When Ca$_{3}$SiO [Imma] (uniaxially strained by -1.2% along [010]) is calculated with DFT-PBEsol, the lowest optical phonon frequency at Γ (imaginary shown as negative) is 13.87 cm-1.
We ran r²SCAN+D4 on Ca$_{2}$MgO$_{3}$ [Immm] and found that its mean clamped-ion dielectric constant is 3.441 and its static refractive index n(0) averaged over directions is 1.855.
We ran HSE12 on ZrTi4HfN6 [P3m1] and found that its atomic volume is 10 Å3/atom.
We ran r²SCAN+rVV10 on TaPd$_{2}$Ni [P4/mmm] and found that its calculated energy gap is 0.0 eV.